Calculated properties

Task: estimate the r²SCAN+U result for V4O5 (space group I4/m) (remark: not an altermagnet).
Answer: current spin polarization along the optimal direction 0.00 %, maximum altermagnetic spin splitting 0.00 eV and average altermagnetic (AM) splitting of opposite-spin bands 0.000 eV

Task: estimate the r²SCAN result for Ca2MnRuO6 (space group P21/c) (remark: not an altermagnet).
Answer: current spin polarization along the optimal direction 0.00 %, maximum altermagnetic spin splitting 0.00 eV and average altermagnetic (AM) splitting of opposite-spin bands 0.000 eV

Q: What does r²SCAN+U give for TiRuO4 (space group I41md)?
A: The current spin polarization along the optimal direction is 15 %, the maximum altermagnetic spin splitting is 0.66 eV, the average altermagnetic (AM) splitting of opposite-spin bands is 0.213 eV and the stabilization energy of the best altermagnetic state over the best non-altermagnetic state is 23.4 meV per magnetic atom.

Task: estimate the r²SCAN+U result for MnVO4 (space group Cm) (remark: not an altermagnet).
Answer: current spin polarization along the optimal direction 0.00 %, maximum altermagnetic spin splitting 0.00 eV and average altermagnetic (AM) splitting of opposite-spin bands 0.000 eV

Task: estimate the r²SCAN+U result for V3O4 (space group P2) (remark: not an altermagnet).
Answer: current spin polarization along the optimal direction 0.00 %, maximum altermagnetic spin splitting 0.00 eV and average altermagnetic (AM) splitting of opposite-spin bands 0.000 eV

Task: estimate the r²SCAN+U result for CuAl2O4 (space group P42/mcm) (remark: not an altermagnet, but too close in energy to one to be ranked).
Answer: current spin polarization along the optimal direction 0.00 %, maximum altermagnetic spin splitting 0.00 eV and average altermagnetic (AM) splitting of opposite-spin bands 0.000 eV

Task: estimate the r²SCAN+U result for MnFe3O2(PO4)2 (space group P-1) (remark: not an altermagnet).
Answer: current spin polarization along the optimal direction 0.00 %, maximum altermagnetic spin splitting 0.00 eV and average altermagnetic (AM) splitting of opposite-spin bands 0.000 eV

Q: What does r²SCAN+U give for MnFeO(PO4) (space group C2/c)?
A: The current spin polarization along the optimal direction is 0.00 %, the maximum altermagnetic spin splitting is 0.00 eV, the average altermagnetic (AM) splitting of opposite-spin bands is 0.000 eV and the stabilization energy of the best altermagnetic state over the best non-altermagnetic state is -4.8 meV per magnetic atom.

Task: estimate the r²SCAN+U result for CuBeO2 (space group Pna21) (remark: not an altermagnet).
Answer: current spin polarization along the optimal direction 0.00 %, maximum altermagnetic spin splitting 0.00 eV and average altermagnetic (AM) splitting of opposite-spin bands 0.000 eV

Q: What does r²SCAN+U+rVV10 give for copper metaborate CuB2O4 (remark: not an altermagnet, but too close in energy to one to be ranked)?
A: The current spin polarization along the optimal direction is 0.00 %, the maximum altermagnetic spin splitting is 0.00 eV and the average altermagnetic (AM) splitting of opposite-spin bands is 0.000 eV.

Q: What does r²SCAN give for cryolite-type Na3NiF6?
A: The current spin polarization along the optimal direction is 0.00 %, the maximum altermagnetic spin splitting is 0.00 eV, the average altermagnetic (AM) splitting of opposite-spin bands is 0.000 eV and the stabilization energy of the best altermagnetic state over the best non-altermagnetic state is -0.1 meV per magnetic atom.

Q: What does r²SCAN give for Mn2CuSbN (space group P4/mmm)?
A: The current spin polarization along the optimal direction is 8 %, the maximum altermagnetic spin splitting is 2.23 eV, the average altermagnetic (AM) splitting of opposite-spin bands is 0.466 eV and the stabilization energy of the best altermagnetic state over the best non-altermagnetic state is 70.2 meV per magnetic atom.

Task: estimate the r²SCAN+U result for FeF3 (space group P42/mnm) (remark: not an altermagnet).
Answer: current spin polarization along the optimal direction 0.00 %, maximum altermagnetic spin splitting 0.00 eV and average altermagnetic (AM) splitting of opposite-spin bands 0.000 eV

Task: estimate the r²SCAN result for TmMn2Si2C (space group P4/mmm) (remark: not an altermagnet).
Answer: current spin polarization along the optimal direction 0.00 %, maximum altermagnetic spin splitting 0.00 eV and average altermagnetic (AM) splitting of opposite-spin bands 0.000 eV

Task: estimate the r²SCAN+U result for FeMoO4 (space group P2/c) (remark: not an altermagnet).
Answer: current spin polarization along the optimal direction 0.00 %, maximum altermagnetic spin splitting 0.00 eV and average altermagnetic (AM) splitting of opposite-spin bands 0.000 eV

Q: What does r²SCAN give for Sr2AlRu2VO10 (space group C2)?
A: The current spin polarization along the optimal direction is 0.00 %, the maximum altermagnetic spin splitting is 0.00 eV, the average altermagnetic (AM) splitting of opposite-spin bands is 0.000 eV and the stabilization energy of the best altermagnetic state over the best non-altermagnetic state is -1.2 meV per magnetic atom.